First-principles data

DFT-r2SCAN predicts that InAl₂P₂As (space group Imm2) has a ΔHf of -0.60 eV/atom. DFT-PBEsol gives TiMoAl₂ (space group Pmmm) a ΔHf of -0.30 eV/atom. MACE-MPA-0+D3(BJ) (machine-learned potential) gives ScYAlN₃ (space group P3m1) a ΔHf of -1.65 eV/atom. PET-OMAD-S (machine-learned potential) predicts that WHfS₃Se (space group P3m1) (remark: doubtful: it includes the strain energy of another functional's geometry) has a ΔHf of -0.97 eV/atom. DFT-PBE gives FeCoC2 (space group Pmc21) a ΔHf of 0.54 eV/atom. DFT-PBE gives BaPbTiSnO6 (space group Ama2) a ΔHf of -2.24 eV/atom. DFT-PBEsol gives ordered NiS₀.₅Te₀.₅ (space group Cm) a ΔHf of -0.30 eV/atom. PET-OMat-S (machine-learned potential) gives MnCo₄Ni₃ (space group P4̄m2) a ΔHf of -0.02 eV/atom. DFT-PBE gives 2H-GaAs a ΔHf of -0.34 eV/atom. In the lab, GaAs (F-43m) shows a formation enthalpy of -71 kJ/mol (298 K). SevenNet-0 (machine-learned potential) predicts that MnCoNi₆ (space group P4/mmm) has a ΔHf of 0.01 eV/atom. PET-OMat-S (machine-learned potential) gives ordered CdSe₀.₂₅S₀.₇₅ (space group Pm3̄m) a ΔHf of -0.49 eV/atom. PET-OMat-S (machine-learned potential) predicts that FeCoB2 (space group Amm2) has a ΔHf of -0.36 eV/atom. SevenNet-0 (machine-learned potential) predicts that CuCl2 (space group P21/c) (remark: doubtful: it includes the strain energy of another functional's geometry) has a ΔHf of -0.49 eV/atom. As measured, CuCl2 (C2/m) has a formation enthalpy of -220.1 kJ/mol, or -0.7604 eV/atom (298 K). DFT-r2SCAN gives ZnSc₂PbO₆ (space group P6̄m2) (remark: doubtful: it includes the strain energy of another functional's geometry) a ΔHf of -2.36 eV/atom. PET-OMat-S (machine-learned potential) gives Al₃CoN (space group R3m) a ΔHf of -0.16 eV/atom. revPBE gives Hf₅CN₄ (space group R3̄m) (remark: doubtful: it includes the strain energy of another functional's geometry) a ΔHf of -1.47 eV/atom. DFT-PBE gives PtNiGeSi (space group Pm) a ΔHf of -0.46 eV/atom. DFT-PBEsol gives SrF2 (space group P42/mnm) (remark: doubtful: it includes the strain energy of another functional's geometry) a ΔHf of -3.84 eV/atom. Measurements on SrF2 (Fm-3m) find a formation enthalpy of -1215 kJ/mol, or -4.198 eV/atom (298 K). PBE+D3 predicts that ordered CdSe₀.₂₅Te₀.₇₅ (space group I4̄2m) (remark: doubtful: it includes the strain energy of another functional's geometry) has a ΔHf of -0.45 eV/atom. DFT-r2SCAN gives Sn₃Zr₃P₅N₃ (space group P6̄) a ΔHf of -0.39 eV/atom. PBE+U gives Sr₂LuVO₆ (space group Fm3̄m) a ΔHf of -3.23 eV/atom. DFT-r2SCAN predicts that BaSrZr₂O₆ (space group Amm2) (remark: doubtful: it includes the strain energy of another functional's geometry) has a ΔHf of -3.61 eV/atom. DFT (LDA) gives CrB (space group Pnma) a ΔHf of -0.56 eV/atom. Experimentally, CrB (orthorhombic, Cmcm) has a formation enthalpy of -75.4 kJ/mol. DFT (LDA) gives Ru₂PtNi (space group P3m1) (remark: doubtful: it includes the strain energy of another functional's geometry) a ΔHf of 0.08 eV/atom. PBE+U gives Tl₂ZnVF₇ (space group Ima2) a ΔHf of -2.65 eV/atom. PBE+D3(BJ) predicts that Ta₂WMoS₈ (space group Pmm2) has a ΔHf of -1.06 eV/atom. DFT-PBEsol predicts that Ge₅Si₉ (space group Imm2) has a ΔHf of 0.01 eV/atom. revPBE predicts that ordered In₀.₅Ga₀.₅Sb (space group P3m1) has a ΔHf of -0.14 eV/atom. SCAN predicts that Y₃Sc₄N₇ (space group R3̄m) (R3̄m configuration, 43% heteroatomic pairs) (remark: doubtful: it includes the strain energy of another functional's geometry) has a ΔHf of -2.09 eV/atom. DFT-PBE gives rock-salt BaO a ΔHf of -2.56 eV/atom. Experiment gives it a formation enthalpy of -548 kJ/mol (298.15 K). DFT-PBE predicts that Ti3VO8 (space group P2/m) has a ΔHf of -2.85 eV/atom. MACE-MPA-0 (machine-learned potential) predicts that HfS2 (space group Fm-3m) has a ΔHf of -1.26 eV/atom.